Simulation summary

We ran HSE on Cu at the Zr position (Cu_{Zr}) in monoclinic ZrO₂ in P2₁/c, No. 14 (charge +2, spin 3/2, about C1 symmetry, nucleus: Zr with 7 O at 2.04 to 2.36 Å, 2.36 Å from the atom with the most spin) (remark: hardly checked against measurements for such a metal; a lower, rearranged state exists; the ground state is unsure; the isotropic part is numerically unsure by about 3 MHz; the isotropic part lacks core polarization) and found that its ⁹¹Zr hyperfine interaction tensor eigenvalue closest to zero is 5.71 MHz, its ⁹¹Zr principal hyperfine coupling constant of intermediate magnitude is 6.18 MHz and its A(⁹¹Zr) principal value (largest in magnitude) is 6.44 MHz.